Computed values

[HSE06-D3(BJ)//r2SCAN+rVV10] fluorinated α-Al2O3(0001), with 15.3 F per nm², reaction Al* + 3 F* + 3 Hacac(g) → Al vacancy + Al(acac)3(g) + 3 HF(g) at a top Al atom (originally bonded to 3 O and 3 F), 1.37 nm² cell (remark: r2SCAN+rVV10 missed its lab check on which materials etch): overall reaction energy per removed atom = 3.43 eV
[HSE06 on r2SCAN geometries] amorphous mixed oxide of indium, gallium and zinc in the atomic proportions 1:2:1, O atom (bonded to 1 In, 1 Ga and 1 Zn; 2.88 Å from the defect) at an O vacancy holding two H (charge +2; as one H on metal and a hydroxyl; the missing O was bonded to 1 In, 2 Ga and 1 Zn; nearest metals Ga at 1.7 Å, Ga at 2.2 Å, In at 2.4 Å, Zn at 2.5 Å and Zn at 3.6 Å) (remark: such values missed their lab check; a learned potential made the glass; the sign means little, as η is near 1): ¹⁷O quadrupole coupling constant (C_Q) = 4.91 MHz
[ωB97M-V//ωB97X-D3(BJ)] gas-phase EI fragmentation VBr2 + e⁻ → [VBr]⁺ + Br + 2e⁻ (remark: not checked against measurements): 0 K thermochemical threshold energy = 11.36 eV
[harmonic transition-state theory on RPBE//rev-vdW-DF2] surface reaction SiCl3CH3_ads → CH3_ads + SiCl3_ads over Mo(110) (remark: the path may rise further; only an estimate, as no saddle converged; further bonds break past the saddle): log10 of the reverse rate constant in s⁻¹ at 300 °C, per site at unit coverages = -0.8, log10 of the probability of reaction per surface impingement from the gas at 300 °C = -9.6
[r2SCAN+rVV10] ZnMe2 adsorbed on bare CoSi2(111), ending in a Si-Co-Si trilayer, molecular adsorption, coverage 0.91 nm⁻² (remark: at best metastable, as a reacted form is lower in r2SCAN+rVV10): Bader charge on the adsorbate (net, positive for electron loss) = -0.03 e, work function change upon adsorption = -0.08 eV
[PBEsol] hydroxylated MgO(111), with 13.1 bridging OH per nm², band of the Si-O stretch of O bonded to three Mg and Si (one mode per cell) at the reacting site after the step O-H* + SiMe3(NMe2) → O-SiMe3* + HNMe2, 0.9 nm² cell (remark: such values missed their lab check in r2SCAN+rVV10; the product may have lower forms): harmonic frequency ω = 948 1/cm
[PBE0-D3(BJ)//ωB97X-D3(BJ)] gas-phase dissociative electron attachment e⁻ + InH2(SMe) → InH2⁻ + SMe (remark: not checked against measurements): 0 K thermochemical threshold energy = 1.72 eV
[ωB97M-V//r2SCAN+rVV10] NH2/NH-terminated amorphous Si3N4 (4.3 NH2/nm², 4.3 NH/nm²), reaction [C4H10N]H* + HfCp(NMe2)3 → [C4H10N]Hf(C5H5)(NMe2)2* + HNMe2 (HfCp(NMe2)3 = (cyclopentadienyl)tris(dimethylamido)hafnium) at a full inhibitor layer of butylamine (bound by BuNH2 → C4H11N*; 1.7 per nm²), 1.16 nm² supercell (remark: not checked against measurements; an unconfirmed saddle; its edge-sharing tetrahedra may be unusually reactive; one patch of a glass that a learned potential made; other bonds change too; the slab has a lower form): ΔE‡ relative to the separated reactants = -0.10 eV, ETS − EIS, with the adsorbed state as initial state (IS) = 1.15 eV
[optB88-vdW//rev-vdW-DF2] reaction Ta(CH3O)5(g) + 2 SiH3CH3(g) → TaSi2(s) + 5 CO(g) + 19/2 H2(g) + 2 CH4(g) (remark: this method missed its lab check, putting depositions too far uphill): reaction energy (electronic) = 9.81 eV, ΔrG at 200 °C, pi = 1 bar for every gas = -0.04 eV, ΔrG at 300 °C, pi = 1 bar for every gas = -1.71 eV, ΔrG at 400 °C, pi = 1 bar for every gas = -3.39 eV
[RPBE on r2SCAN+rVV10 geometries] isolated Ga atom on defective free-standing ML 1H-MoSe2 (one V_Se, upper Se sublayer) (remark: not checked against measurements; assumes that the spin changes freely): top-to-bottom penetration barrier (Eb) from the as-landed adsorbed state = 3.70 eV, through-layer migration barrier for an atom landing on the lower face, relative to its landing site = 3.31 eV
[ωB97M-V//ωB97X-D3(BJ)] gas-phase dissociation SiH2(iPr)⁻ → SiH(iPr) + H⁻ (remark: not checked against measurements): fragmentation energy at 0 K = 3.28 eV
[ωB97X-D3(BJ)] gaseous AlCl2(NMe3), name: dichloro(trimethylamine)aluminium: central atom–ligand distance d(Al–Cl) = 2.149 Å, distance between the aluminum and nitrogen atoms = 2.046 Å, θ(Cl–Al–Cl) = 112 °, angle between the Al–Cl and Al–N bonds = 100 °